Relaxed structures from a DFT study of interstitial Li at the Ga core of the 30° Shockley partial in GaAs (F-43m)

They can include metastable forms and reference structures, such as a clean host or a free molecule. Learned potentials proposed many of the starting structures, and made any amorphous part.

The defect in the dipole's cell (As288Ga288Li, charge +3), relaxed in r2SCAN:
577
Lattice="21.4436 -19.6645 0.9696 20.3312 19.6645 -0.8532 0 0 16.0337" pbc="T T T"
As 12.494 9.399 -0.358
Ga 28.721 10.228 -0.28
As 17.193 6.134 -0.181
Ga 26.446 6.954 -0.198
As 19.485 9.398 -0.165
As 26.423 9.399 -0.205
Ga 14.828 10.202 -0.236
Ga 21.8 10.213 -0.157
As 14.856 12.669 -0.215
Ga 24.113 13.483 -0.152
As 21.91 2.856 -0.061
Ga 17.258 3.683 -0.113
Ga 24.205 3.683 -0.086
As 24.147 6.131 -0.143
Ga 19.51 6.945 -0.147
As 21.803 12.666 -0.126
Ga 17.189 13.481 -0.138
As 17.251 15.944 -0.055
As 24.135 15.935 -0.08
Ga 19.587 16.781 -0.027
As 12.969 -0.456 0.144
As 19.734 -0.41 0.076
Ga 15.214 0.414 0.058
Ga 22.034 0.407 0.065
Ga 12.988 -2.915 0.288
Ga 26.859 -2.862 0.267
As 29.294 -6.944 0.408
As 31.638 -3.593 0.39
Ga 10.729 -6.298 0.469
Ga 31.626 -6.113 0.488
As 10.757 -3.892 0.475
As 8.393 -7.005 0.598
Ga 6.099 -2.898 0.717
Ga 34.04 -2.947 0.852
As 6.136 -0.426 0.856
Ga 3.899 0.446 0.961
As 34.27 -0.43 1.132
As 41.209 -0.418 1.098
Ga 38.929 0.433 1.153
As 4.22 2.886 1.199
Ga 6.584 3.683 1.266
As 6.637 6.141 1.37
Ga 34.554 3.809 1.456
As 34.542 6.232 1.517
Ga 32.217 0.701 1.645
Ga 8.982 6.917 1.56
Ga 11.324 10.232 1.619
As 11.427 2.807 1.684
As 32.235 3.07 1.673
As 13.688 6.127 1.724
Ga 29.906 7.001 1.685
As 29.895 9.436 1.702
As 9.58 -0.62 1.762
Ga 13.742 3.67 1.801
Ga 27.647 3.712 1.847
As 27.617 6.155 1.801
Ga 16.015 6.941 1.807
As 15.999 9.4 1.783
As 22.957 9.396 1.844
Ga 18.323 10.211 1.836
Ga 25.264 10.211 1.807
As 25.261 12.659 1.834
As 18.431 2.859 1.916
As 25.373 2.862 1.925
Ga 20.739 3.678 1.928
As 20.675 6.128 1.866
Ga 22.982 6.946 1.859
As 18.339 12.669 1.868
Ga 20.66 13.489 1.888
Ga 25.531 0.416 2.047
As 20.709 15.945 1.968
Ga 23.027 16.778 1.953
As 16.28 -0.413 2.117
As 23.236 -0.415 2.071
As 30.144 -0.398 2.074
Ga 11.765 0.394 2.077
Ga 18.577 0.412 2.077
As 18.738 -16.774 2.193
Ga 21.059 -15.945 2.167
As 21.113 -13.492 2.245
As 21.049 -3.679 2.198
Ga 16.411 -2.864 2.219
Ga 23.358 -2.866 2.206
Ga 23.437 -12.678 2.259
Ga 16.524 -12.64 2.299
As 16.511 -10.2 2.329
As 23.456 -10.221 2.29
Ga 18.823 -9.39 2.287
Ga 25.781 -9.414 2.337
As 25.775 -6.952 2.313
As 18.796 -6.942 2.274
Ga 21.108 -6.13 2.261
As 14.119 -3.7 2.307
As 28.073 -3.673 2.302
Ga 14.158 -6.151 2.35
Ga 28.101 -6.143 2.389
Ga 9.555 -3.007 2.406
Ga 30.404 -2.86 2.359
As 30.447 -10.268 2.489
Ga 11.877 -9.428 2.463
As 11.863 -6.991 2.494
As 32.786 -6.946 2.54
Ga 7.232 -6.195 2.614
As 7.249 -3.753 2.667
Ga 7.49 0.414 2.743
Ga 35.132 -6.189 2.751
As 35.195 -3.715 2.859
Ga 37.547 -2.889 2.922
As 2.827 -0.423 2.97
Ga 0.548 0.429 3.027
As 37.711 -0.42 3.121
Ga 35.464 0.5 3.216
As 7.796 2.826 3.259
As 35.622 2.937 3.445
Ga 10.171 3.58 3.611
As 10.163 6.066 3.597
Ga 33.39 7.005 3.553
Ga 31.028 3.817 3.704
As 31.069 6.236 3.685
Ga 12.491 6.92 3.702
As 12.492 9.399 3.651
Ga 28.732 10.234 3.72
As 14.927 2.854 3.848
As 17.188 6.126 3.828
Ga 26.449 6.964 3.81
As 19.487 9.397 3.843
As 26.428 9.41 3.801
Ga 14.824 10.207 3.775
As 14.846 12.676 3.8
As 21.913 2.858 3.943
As 28.796 2.904 3.869
Ga 17.251 3.672 3.899
Ga 24.205 3.686 3.921
As 24.151 6.134 3.862
Ga 19.507 6.942 3.862
Ga 21.803 10.214 3.851
As 21.815 12.671 3.88
Ga 17.179 13.486 3.87
Ga 24.128 13.492 3.855
As 24.179 15.949 3.925
As 17.232 15.948 3.957
Ga 19.565 16.779 3.982
As 19.769 -0.415 4.072
As 26.678 -0.421 4.086
Ga 15.059 0.41 4.091
Ga 22.058 0.41 4.056
Ga 28.936 0.472 4.05
As 22.187 -16.778 4.165
Ga 17.62 -15.929 4.218
Ga 24.52 -15.95 4.18
As 17.58 -3.686 4.22
As 24.542 -3.685 4.231
Ga 19.88 -2.865 4.191
As 12.734 -0.435 4.199
As 17.648 -13.48 4.291
As 24.585 -13.496 4.267
Ga 19.966 -12.666 4.259
Ga 26.919 -12.691 4.333
As 19.972 -10.213 4.289
Ga 15.354 -9.401 4.347
Ga 22.291 -9.403 4.29
As 15.33 -6.957 4.339
As 22.273 -6.948 4.274
Ga 17.635 -6.135 4.28
Ga 24.593 -6.143 4.302
Ga 12.941 -2.882 4.299
Ga 26.86 -2.874 4.273
As 13.05 -10.231 4.433
As 26.948 -10.229 4.355
As 29.289 -6.95 4.421
As 31.637 -3.623 4.433
Ga 29.281 -9.428 4.467
Ga 10.671 -6.134 4.485
Ga 31.618 -6.118 4.517
As 10.637 -3.658 4.498
As 8.384 -6.987 4.602
Ga 6.169 -2.9 4.719
Ga 33.99 -2.886 4.842
As 6.41 -0.437 4.814
Ga 4.086 0.419 4.933
As 41.125 -0.419 5.105
As 34.251 -0.413 5.166
Ga 38.843 0.435 5.172
As 4.249 2.874 5.198
Ga 6.6 3.673 5.259
As 6.647 6.134 5.367
Ga 34.536 3.801 5.496
As 34.536 6.226 5.545
Ga 8.987 6.918 5.562
Ga 11.326 10.233 5.63
Ga 32.186 0.682 5.661
As 11.386 2.784 5.715
As 32.217 3.06 5.698
As 13.677 6.11 5.736
Ga 29.896 7.014 5.709
As 29.891 9.446 5.709
Ga 13.724 3.646 5.818
As 27.608 6.162 5.812
Ga 16.007 6.931 5.815
As 15.997 9.392 5.787
Ga 18.322 10.208 5.842
Ga 25.263 10.206 5.817
As 25.255 12.653 5.848
As 18.438 2.859 5.921
As 25.358 2.862 5.935
Ga 20.743 3.677 5.935
Ga 27.629 3.721 5.876
As 20.678 6.127 5.873
Ga 22.985 6.943 5.866
As 22.956 9.393 5.852
As 18.34 12.668 5.868
Ga 20.662 13.489 5.89
Ga 23.033 16.785 5.944
Ga 18.595 0.411 6.049
As 20.714 15.946 5.963
As 16.305 -0.419 6.065
As 23.2 -0.42 6.083
As 30.116 -0.414 6.086
Ga 25.482 0.414 6.064
As 18.719 -16.775 6.21
Ga 21.045 -15.944 6.178
As 21.043 -3.683 6.21
Ga 16.412 -2.869 6.212
Ga 23.351 -2.871 6.214
As 21.104 -13.492 6.256
Ga 23.428 -12.674 6.269
Ga 16.518 -12.644 6.315
As 16.507 -10.202 6.345
As 23.45 -10.22 6.299
Ga 18.82 -9.393 6.3
Ga 25.777 -9.416 6.348
As 25.769 -6.955 6.323
As 18.791 -6.944 6.288
Ga 14.163 -6.154 6.344
Ga 21.103 -6.135 6.272
As 14.121 -3.705 6.284
As 28.059 -3.68 6.316
Ga 11.629 0.383 6.273
Ga 11.876 -9.432 6.438
As 11.866 -6.996 6.434
Ga 28.095 -6.148 6.4
Ga 30.389 -2.875 6.38
As 30.449 -10.269 6.496
As 32.787 -6.95 6.556
Ga 7.226 -6.208 6.632
Ga 9.524 -3.006 6.623
As 7.225 -3.771 6.712
Ga 35.122 -6.157 6.763
As 35.166 -3.683 6.855
Ga 37.522 -2.881 6.935
As 2.854 -0.413 6.903
Ga 7.351 0.434 6.942
Ga 0.565 0.428 6.974
As 37.668 -0.414 7.159
As 9.517 -0.614 7.253
Ga 35.392 0.476 7.279
As 7.76 2.852 7.286
As 35.605 2.92 7.475
Ga 10.15 3.598 7.633
As 10.155 6.077 7.608
Ga 33.372 7.025 7.574
Ga 31.029 3.804 7.743
As 31.059 6.231 7.695
Ga 12.488 6.922 7.711
As 12.494 9.398 7.66
Ga 28.72 10.23 7.729
As 17.195 6.133 7.835
Ga 26.443 6.956 7.828
As 26.422 9.401 7.812
Ga 14.826 10.208 7.777
As 14.853 12.675 7.795
As 14.949 2.852 7.855
As 28.786 2.903 7.873
Ga 17.26 3.682 7.904
Ga 24.202 3.681 7.938
As 24.146 6.13 7.873
Ga 19.512 6.944 7.869
As 19.486 9.398 7.85
Ga 21.801 10.212 7.859
As 21.803 12.666 7.888
Ga 17.186 13.486 7.873
Ga 24.113 13.482 7.863
As 17.248 15.946 7.948
As 24.135 15.935 7.934
Ga 28.895 0.466 8.034
As 21.908 2.855 7.956
Ga 19.582 16.782 7.982
As 19.732 -0.412 8.089
As 26.643 -0.421 8.077
Ga 15.217 0.414 8.075
Ga 22.031 0.406 8.075
As 22.192 -16.78 8.162
Ga 24.526 -15.954 8.176
Ga 17.595 -15.936 8.234
As 17.564 -3.68 8.23
As 24.531 -3.69 8.239
Ga 19.867 -2.862 8.2
As 12.971 -0.455 8.161
As 17.643 -13.486 8.305
As 24.588 -13.5 8.266
Ga 19.96 -12.67 8.27
Ga 26.924 -12.702 8.335
As 19.971 -10.218 8.299
Ga 22.288 -9.407 8.301
As 22.269 -6.953 8.283
Ga 17.623 -6.131 8.29
Ga 24.586 -6.146 8.31
Ga 12.989 -2.915 8.304
Ga 26.842 -2.871 8.279
As 13.029 -10.2 8.445
As 26.949 -10.237 8.361
Ga 15.343 -9.395 8.358
As 29.288 -6.953 8.43
As 15.315 -6.948 8.35
As 31.641 -3.616 8.446
Ga 29.281 -9.431 8.474
Ga 10.73 -6.299 8.484
Ga 31.615 -6.106 8.524
As 10.758 -3.892 8.492
As 8.393 -7.004 8.609
Ga 6.1 -2.899 8.732
Ga 33.993 -2.82 8.855
As 6.136 -0.426 8.868
Ga 3.899 0.445 8.97
As 41.198 -0.417 9.094
Ga 38.912 0.427 9.147
As 34.137 -0.362 9.238
As 4.221 2.885 9.214
Ga 6.584 3.683 9.282
As 6.637 6.14 9.386
Ga 34.487 3.781 9.513
As 34.53 6.212 9.549
Ga 8.982 6.917 9.577
Ga 11.326 10.231 9.638
As 11.428 2.807 9.701
As 32.187 3.026 9.704
As 13.689 6.126 9.74
Ga 29.89 7.03 9.71
As 29.888 9.459 9.717
As 9.579 -0.62 9.778
Ga 13.743 3.67 9.817
As 27.613 6.154 9.824
Ga 16.016 6.942 9.822
As 16 9.4 9.794
Ga 25.264 10.212 9.826
As 18.433 2.859 9.934
As 25.37 2.863 9.949
Ga 20.74 3.676 9.948
Ga 27.651 3.706 9.899
As 20.677 6.128 9.884
Ga 22.985 6.945 9.878
As 22.958 9.396 9.861
Ga 18.324 10.212 9.851
As 18.34 12.67 9.878
As 25.26 12.66 9.851
Ga 20.66 13.49 9.902
As 30.034 -0.416 10.015
As 20.708 15.946 9.978
Ga 23.026 16.778 9.966
As 16.285 -0.412 10.135
As 23.208 -0.419 10.091
Ga 11.765 0.394 10.094
Ga 18.582 0.412 10.095
Ga 25.493 0.415 10.073
As 18.73 -16.78 10.21
Ga 21.05 -15.949 10.181
As 21.039 -3.683 10.214
Ga 16.413 -2.863 10.236
Ga 23.345 -2.87 10.22
As 21.109 -13.497 10.262
Ga 23.432 -12.683 10.275
Ga 16.507 -12.649 10.323
As 16.506 -10.205 10.348
As 23.45 -10.227 10.307
Ga 18.817 -9.395 10.306
As 25.763 -6.963 10.33
As 18.791 -6.946 10.291
Ga 21.102 -6.135 10.278
As 14.12 -3.698 10.324
As 28.041 -3.691 10.318
Ga 32.155 0.674 10.324
Ga 25.774 -9.422 10.353
Ga 28.084 -6.153 10.403
Ga 14.159 -6.148 10.368
Ga 9.555 -3.007 10.422
Ga 30.351 -2.841 10.354
As 30.448 -10.269 10.505
Ga 11.875 -9.422 10.484
As 11.863 -6.985 10.511
As 32.793 -6.951 10.557
Ga 7.232 -6.197 10.629
As 7.249 -3.754 10.683
Ga 35.133 -6.174 10.759
As 35.202 -3.705 10.82
Ga 7.487 0.413 10.759
Ga 37.557 -2.89 10.933
As 2.828 -0.422 10.978
Ga 0.549 0.428 11.027
As 37.78 -0.433 11.14
Ga 35.516 0.404 11.173
As 7.795 2.825 11.275
As 35.618 2.875 11.457
Ga 10.17 3.579 11.627
As 10.163 6.065 11.614
Ga 33.38 7.017 11.572
Ga 31.076 3.88 11.719
As 31.052 6.285 11.703
Ga 12.492 6.918 11.719
As 12.495 9.395 11.668
Ga 28.729 10.241 11.742
As 17.188 6.127 11.844
Ga 26.451 6.965 11.832
As 26.428 9.411 11.821
Ga 14.827 10.204 11.787
As 14.853 12.671 11.803
As 14.928 2.854 11.866
As 28.843 2.885 11.881
Ga 17.251 3.673 11.916
Ga 24.208 3.684 11.944
As 24.153 6.134 11.883
Ga 19.507 6.942 11.879
As 19.487 9.398 11.859
Ga 21.803 10.216 11.868
As 21.813 12.672 11.897
Ga 17.185 13.48 11.885
Ga 24.127 13.493 11.872
As 24.176 15.951 11.941
Ga 28.909 0.417 12.015
As 21.914 2.858 11.965
As 17.241 15.94 11.967
Ga 19.572 16.777 11.997
As 19.771 -0.414 12.096
As 26.641 -0.418 12.111
Ga 15.061 0.411 12.108
Ga 22.06 0.41 12.086
As 22.187 -16.778 12.176
Ga 24.52 -15.95 12.194
Ga 17.59 -15.944 12.231
As 17.581 -3.684 12.238
As 24.522 -3.693 12.247
Ga 19.881 -2.864 12.211
As 12.735 -0.433 12.216
As 17.645 -13.491 12.306
As 24.586 -13.497 12.282
Ga 19.96 -12.672 12.274
Ga 26.92 -12.691 12.349
As 19.969 -10.219 12.306
Ga 22.286 -9.407 12.307
As 22.266 -6.953 12.291
Ga 17.636 -6.133 12.297
Ga 24.584 -6.148 12.317
Ga 12.942 -2.88 12.316
Ga 26.828 -2.867 12.274
As 26.95 -10.228 12.371
Ga 15.355 -9.396 12.364
As 15.331 -6.953 12.356
As 29.295 -6.945 12.43
As 31.658 -3.597 12.42
As 13.053 -10.221 12.452
Ga 29.284 -9.424 12.481
Ga 10.67 -6.131 12.503
Ga 31.623 -6.096 12.519
As 10.637 -3.655 12.515
As 8.382 -6.981 12.622
Ga 6.167 -2.901 12.736
Ga 34.061 -2.888 12.819
As 6.406 -0.438 12.83
Ga 32.26 0.705 12.809
Ga 4.081 0.419 12.948
As 41.166 -0.423 13.122
As 34.391 -0.431 13.226
Ga 38.898 0.433 13.176
As 4.247 2.874 13.213
Ga 6.598 3.673 13.276
As 6.647 6.135 13.383
Ga 34.519 3.787 13.477
As 34.543 6.216 13.549
Ga 8.987 6.917 13.578
Ga 11.327 10.231 13.644
As 11.386 2.783 13.732
As 32.239 2.997 13.658
Ga 29.893 7.028 13.727
As 29.89 9.457 13.735
Ga 13.723 3.645 13.835
As 13.677 6.109 13.754
As 27.615 6.153 13.829
Ga 16.007 6.931 13.832
As 15.996 9.392 13.804
Ga 25.262 10.208 13.835
As 18.437 2.86 13.94
Ga 27.657 3.704 13.86
As 20.678 6.129 13.891
Ga 22.985 6.945 13.883
As 22.956 9.394 13.87
Ga 18.322 10.207 13.86
As 18.341 12.666 13.888
As 25.254 12.655 13.866
Ga 20.662 13.489 13.909
As 30.256 -0.352 14.018
As 25.375 2.864 13.956
Ga 20.742 3.678 13.954
As 20.714 15.946 13.983
Ga 23.033 16.785 13.963
As 16.306 -0.418 14.084
As 23.212 -0.417 14.118
Ga 18.595 0.412 14.07
Ga 25.499 0.417 14.099
As 18.728 -16.775 14.215
Ga 21.048 -15.943 14.191
As 21.045 -3.681 14.23
Ga 16.413 -2.868 14.23
Ga 23.353 -2.867 14.235
As 21.108 -13.492 14.27
Ga 23.43 -12.673 14.285
Ga 16.518 -12.645 14.324
As 23.452 -10.219 14.315
Ga 18.821 -9.392 14.316
As 25.771 -6.954 14.337
As 18.793 -6.943 14.305
Ga 21.104 -6.133 14.291
As 14.121 -3.703 14.302
As 28.03 -3.684 14.317
Ga 30.32 -2.833 14.299
Ga 11.627 0.383 14.289
As 16.51 -10.202 14.36
Ga 25.778 -9.414 14.363
Ga 14.164 -6.152 14.361
Ga 28.098 -6.152 14.406
As 30.449 -10.268 14.51
Ga 11.876 -9.426 14.453
As 11.866 -6.99 14.451
As 32.795 -6.948 14.557
Ga 9.523 -3.005 14.641
Ga 7.226 -6.208 14.653
As 7.224 -3.77 14.731
Ga 35.138 -6.186 14.773
As 35.199 -3.716 14.853
As 2.86 -0.413 14.928
Ga 37.553 -2.891 14.952
Ga 0.573 0.429 15.001
Ga 7.347 0.433 14.96
Li 32.597 -1.168 15.055
As 37.769 -0.43 15.179
Ga 35.532 0.482 15.222
As 9.514 -0.613 15.27
As 7.758 2.851 15.303
As 35.63 2.923 15.457
Ga 10.148 3.597 15.649
As 10.154 6.077 15.625
Ga 33.381 7.027 15.566
Ga 31.066 3.78 15.666
As 31.077 6.214 15.698
Ga 12.488 6.922 15.728
As 14.948 2.852 15.872
As 28.819 2.9 15.88
Ga 29.009 0.465 15.996
As 26.727 -0.411 16.098
As 22.194 -16.778 16.179
Ga 24.528 -15.952 16.194
Ga 17.615 -15.93 16.241
As 17.566 -3.678 16.248
Ga 19.87 -2.86 16.219
As 17.652 -13.481 16.314
As 24.59 -13.497 16.283
Ga 19.968 -12.666 16.284
As 19.977 -10.213 16.315
Ga 22.294 -9.401 16.317
As 22.277 -6.947 16.3
Ga 17.625 -6.129 16.307
Ga 24.596 -6.139 16.327
As 24.545 -3.681 16.258
Ga 26.926 -12.699 16.352
As 26.952 -10.232 16.377
Ga 15.345 -9.394 16.371
As 15.317 -6.947 16.367
As 13.032 -10.199 16.457
Ga 29.285 -9.427 16.489
